{"formula": "amorphous 5:1:3 indium-gallium-zinc oxide", "case": "In atom (neighbours O at 2.14, 2.18, 2.18, 2.20 and 2.20 Å; nearest metal In at 3.26 Å; 4.83 Å from the defect) at an O vacancy (charge +1; the missing O was bonded to 2 In, 1 Ga and 1 Zn; nearest metals Ga at 2.1 Å, In at 2.2 Å, In at 2.5 Å, Zn at 2.5 Å and In at 3.5 Å)", "xc": "LAK on r2SCAN geometries", "remark": "a learned potential made the glass; the structure isn't a minimum in HSE06; it may ionize in a larger cell; this form is never the stable one in HSE06", "l = 0 component of the spin population in the atom's PAW augmentation sphere [electrons]": 0.004, "atomic p spin population (PAW sphere) [electrons]": 0.001, "l = 2 spin population in the atom's PAW augmentation sphere [electrons]": 0.000}
{"formula": "diamond cubic Si", "sg": "Fd-3m", "case": "Sn on Si's site next to a vacancy of Si, in its lowest form at each charge", "xc": "r²SCAN", "relaxation volume for q = +1, E_F at the VBM [Å^3]": -9.5, "trace of the relaxation volume tensor for q = +1, E_F at the CBM [Å^3]": -12.3, "minimum dE_f/dε over defect orientations for biaxial tensile strain in the (001) plane, q = +1, E_F at the VBM [meV/%]": 53, "upper bound over defect orientations of the formation energy change per unit tensile biaxial strain in the (001) plane, charge +1, Fermi level at VBM [meV/%]": 83, "strain derivative of the defect formation energy for uniaxial stress along [110] (tensile strain positive), charge state +1, E_F at the VBM, minimum over defect orientations [meV/%]": -48, "max ∂E_form/∂ε for [110] uniaxial stress, tension positive, maximum taken over orientations, charge state q = +1, ε_F = VBM [meV/%]": 98}
{"formula": "In₂O₃ in the amorphous state", "case": "In atom (bonded to 4 O at 2.03 to 2.08 Å), defect-free, quenched sample 2", "xc": "HSE06 on r2SCAN geometries", "remark": "such values missed their lab check, which had only other elements; a learned potential made the glass", "QCC C_Q for In-115 [MHz]": 308}
{"formula": "SiBCN (amorphous, 8 at% H, model formula Si₂₈B₂₄N₅₄C₈H₁₀)", "case": "one H2 molecule, at one cell's bottleneck, in a ring of 3 Si, 4 B, 1 C and 6 N atoms, centred 1.54 Å from the nearest atom of the undisturbed glass, closest contact H to H 1.79 Å", "xc": "transition-state theory on r2SCAN+rVV10", "remark": "not checked against measurements; the glass is a bond-switching model; for the intact gas, which may also react with the glass; uncertain by an order of magnitude or more; a real film may be far more permeable", "cell-specific log10 permeability (mol/(m s Pa), dilute gas, T = 25 °C)": -25.3, "cell-specific log10 permeability (mol/(m s Pa), dilute gas, T = 200 °C)": -20.9, "cell-specific log10 permeability (mol/(m s Pa), dilute gas, T = 400 °C)": -18.6}